Calculated properties

Compound & Symmetry & System & Functional & Result \\
\hline
RhCo & P-6m2 & - & SCAN & net spin moment 1.34 μB per atom \\
InAlO3 & #148 & - & mBJ & electron effective mass 0.37 m_0 \\
cubic spinel CuRh2O4 & - & -1.5% uniaxial deformation along [110] & DFT (PBEsol) & mass density 7.287 g/cm3; mean nearest-neighbour (NN) spacing 2.003 Å; shortest Rh–X distance (X in the first shell) 2.029 Å; longest Rh bond length in the first coordination shell 2.032 Å \\
cubic Laves phase YAl2 & - & - & DFT-LDA & DOS near EF (about ±0.2 eV) 0.603 states/eV per atom \\
SrMg2N2 & #99 & -1.5% uniaxial deformation along [100], cell otherwise fixed & SevenNet-l3i5 (machine-learned potential) & energy difference ΔE with respect to the unstrained lattice 1.820 meV per atom; σ (uniaxial, tension positive) -2.336 GPa \\
Ga5AlN6 & #8 & - & DFT (PBE) & shortest Al–X distance (X in the first shell) 1.905 Å; longest Al bond length in the first coordination shell 1.920 Å \\
Sr2PH & P3m1 & - & DFT (PBEsol) & volume per atom 28.7 Å3/atom \\
Ga2BAs3 & #156 & ε_biax = +2% in the (0001) plane, all other strains zero & r2SCAN meta-GGA & calculated direct band gap 0.204 eV \\
Ni3Se2 & #155 & same cell size and shape as Ni3S2 & revTPSS & DOS near EF (about ±0.2 eV) 0.366 states/eV per atom \\
VSiC2 & #156 & - & DFT (PBEsol) & volume per atom 10.8 Å3/atom \\
Be2RuPt & P4/mmm & at 6 GPa & DFT (PBE) & DOS near EF (about ±0.2 eV) 0.573 states/eV per atom; average electron speed at the Fermi level 5.096 10⁵ m/s \\
In2PAs & P3m1 & +1% biaxial strain in the (0001) plane & GFN1-xTB (tight binding) & lowest Γ-point phonon frequency excluding acoustic modes (imaginary reported as negative) 18.36 cm⁻¹ \\